Ca2CeO4 (Pbam)
functional: r²SCAN
ρ: 4.66 g cm⁻³
E_hull (compound itself excluded from the hull): 39 meV/atom
crystal binding energy relative to isolated atoms: 6.18 eV atom⁻¹

(C2H10N2)Br2 (C2/m)
functional: r2SCAN+D4
ρ: 2.16 g cm⁻³
E_hull (compound itself excluded from the hull): 79 meV/atom